Computed values

formula; method; remark; result
amorphous Hf-Al-O-N (cation ratio Hf:Al = 78:22, N/(N+O) = 0.5); r2SCAN with HSE06's shift; a learned potential made the glass; "calculated Tauc gap 3.36 eV; n(633 nm) 2.395"
amorphous Ge–As–Te–Se (30 at.% Ge, 27 at.% As, 35.3 at.% Te and 7.7 at.% Se); HSE06; a learned potential made the glass; calculated band gap Eg excluding band-tail states 1.42 eV
amorphous ZnGeWOx (Zn:Ge:W = 54:30:16); r²SCAN; a learned potential made the glass; static dielectric constant 10.9
amorphous zinc tungsten silicon oxide (W/(Zn+W+Si) = 0.17, Si/(Zn+W+Si) = 0.05); r2SCAN with HSE06's shift; a learned potential made the glass; "calculated Tauc gap 3.68 eV; n(633 nm) 1.972"
amorphous zirconium silicon hafnium titanium oxide (Zr0.41Si0.29Hf0.25Ti0.05O2); r2SCAN with HSE06's shift; a learned potential made the glass; "calculated Tauc gap 5.07 eV; n(633 nm) 1.966"
amorphous Si71B13Al8Ti8 oxide; r²SCAN; a learned potential made the glass; static dielectric constant 4.30
amorphous Si-B-O-N (cation ratio Si:B = 80:20, N/(N+O) = 0.6); r2SCAN+rVV10; a learned potential made the glass; "mass density ρm 2.672 g cm⁻³; Young modulus 163 GPa; mean coordination of the cations 3.80; average bond distance 1.660 Å; formation energy per atom -1.67 eV/atom"
amorphous C62Si28N10 at 3.056 g/cm³; r2SCAN+rVV10; a learned potential made the glass; "Young modulus 343 GPa; average coordination number Z 3.66; average bond distance 1.717 Å; formation energy per atom 0.257 eV/atom; hydrostatic stress (compression positive) 7.7 GPa"
amorphous Ge–As–Se (37 at.% Ge, 6 at.% As and 57 at.% Se); r2SCAN+rVV10; a learned potential made the glass; "mass density ρm 4.475 g cm⁻³; Young modulus 21.8 GPa; average coordination number Z 2.80; average bond distance 2.413 Å; formation energy per atom -0.154 eV/atom"
amorphous Ag–Ge–Te–Se (7 at.% Ag, 26 at.% Ge, 22 at.% Te and 45 at.% Se); r²SCAN; a learned potential made the glass; static dielectric constant 15.4
amorphous Sb56Si14S30; r2SCAN+rVV10; a learned potential made the glass; "mass density ρm 4.537 g cm⁻³; Young modulus 25.1 GPa; average coordination number Z 2.90; average bond distance 2.603 Å; formation energy per atom -0.172 eV/atom"
amorphous Ge–Sb–Te–Se (13 at.% Ge, 25 at.% Sb, 42 at.% Te and 20 at.% Se); r2SCAN with HSE06's shift; a learned potential made the glass; n(1550 nm) 4.019
amorphous Hf77La18Si5 oxide; r2SCAN+rVV10; a learned potential made the glass; "mass density ρm 8.598 g cm⁻³; Young modulus 129 GPa; mean coordination of the cations 6.38; average bond distance 2.167 Å; formation energy per atom -3.72 eV/atom"
amorphous TiNbSiOx (Ti:Nb:Si = 74:20:6); r2SCAN with HSE06's shift; a learned potential made the glass; "calculated Tauc gap 4.07 eV; n(633 nm) 2.333"
amorphous SiBKOx (Si:B:K = 50:45:5); r2SCAN with HSE06's shift; a learned potential made the glass; "calculated Tauc gap 7.84 eV; n(633 nm) 1.474"
amorphous HfLuOx (Hf:Lu = 64:36); r2SCAN+rVV10; a learned potential made the glass; "mass density ρm 9.459 g cm⁻³; Young modulus 139 GPa; mean coordination of the cations 6.43; average bond distance 2.163 Å; formation energy per atom -3.75 eV/atom"
amorphous Fe–Nb–B (80 at.% Fe, 8 at.% Nb and 12 at.% B); r²SCAN; a learned potential made the glass; "mass density ρm 7.598 g cm⁻³; average coordination number Z 12.4; average bond distance 2.560 Å; formation energy per atom 0.0792 eV/atom"
amorphous Sn–Ge–As–Te (15 at.% Sn, 35 at.% Ge, 15 at.% As and 35 at.% Te); r2SCAN+rVV10; a learned potential made the glass; "mass density ρm 5.631 g cm⁻³; Young modulus 33.1 GPa; average coordination number Z 3.21; average bond distance 2.712 Å; formation energy per atom 0.0306 eV/atom"
amorphous AlYSiOx (Al:Y:Si = 45:30:25); r2SCAN with HSE06's shift; a learned potential made the glass; "calculated Tauc gap 6.22 eV; n(633 nm) 1.723"
amorphous GeSbSe (atomic ratio Ge:Sb:Se = 20:30:50); r2SCAN+rVV10; a learned potential made the glass; "mass density ρm 5.056 g cm⁻³; Young modulus 22.7 GPa; average coordination number Z 2.76; average bond distance 2.582 Å; formation energy per atom -0.124 eV/atom"
amorphous Ga51Si30W19 oxide; r²SCAN; a learned potential made the glass; static dielectric constant 7.56
amorphous B3H2 (1.626 g/cc); r2SCAN+rVV10; a learned potential made the glass; "Young modulus 111 GPa; average coordination number Z 6.16; average bond distance 1.775 Å; formation energy per atom 0.0373 eV/atom; hydrostatic stress (compression positive) 5.6 GPa"
amorphous Si79Zr12Al9 oxynitride with 48% N; r2SCAN+rVV10; a learned potential made the glass; "mass density ρm 3.157 g cm⁻³; Young modulus 150 GPa; mean coordination of the cations 4.21; average bond distance 1.779 Å; formation energy per atom -2.06 eV/atom"
amorphous Hf-Al-O-N (cation ratio Hf:Al = 93:7, N/(N+O) = 0.5); r²SCAN; a learned potential made the glass; static dielectric constant 24.5
amorphous Ge–Te–Se (37 at.% Ge, 26 at.% Te and 37 at.% Se); r2SCAN+rVV10; a learned potential made the glass; "mass density ρm 4.820 g cm⁻³; Young modulus 22.9 GPa; average coordination number Z 2.73; average bond distance 2.501 Å; formation energy per atom -0.0893 eV/atom"
amorphous Ge59Ta31Zr5Te5 oxide; r2SCAN+rVV10; a learned potential made the glass; "mass density ρm 5.327 g cm⁻³; Young modulus 65.1 GPa; mean coordination of the cations 4.70; average bond distance 1.857 Å; formation energy per atom -2.22 eV/atom"
amorphous Si–As–S (18 at.% Si, 27 at.% As and 55 at.% S); r2SCAN+D3; a learned potential made the glass; formation energy per atom -0.363 eV/atom
amorphous GaGeWSiOx (Ga:Ge:W:Si = 50:20:20:10); r2SCAN with HSE06's shift; a learned potential made the glass; "calculated Tauc gap 4.28 eV; n(633 nm) 1.778"
amorphous Al47Si35Sc18 oxide; a learned potential; -; "ρ_mass 2.784 g cm⁻³; total atom concentration 78.14 atoms/nm³; average cation CN 4.475"
amorphous Ge–Te–S (25 at.% Ge, 27 at.% Te and 48 at.% S); r2SCAN with HSE06's shift; a learned potential made the glass; n(1550 nm) 2.553
amorphous Ge–Se–S (11 at.% Ge, 60 at.% Se and 29 at.% S); r2SCAN with HSE06's shift; "a learned potential made the glass; this method failed a lab check: Tauc gap, between like materials"; calculated Tauc gap 1.77 eV
amorphous Si-B-Al-O-N (cation ratio Si:B:Al = 74:19:7, N/(N+O) = 0.05); r2SCAN+rVV10; a learned potential made the glass; "mass density ρm 2.189 g cm⁻³; Young modulus 63.0 GPa; mean coordination of the cations 3.81; average bond distance 1.600 Å; formation energy per atom -2.79 eV/atom"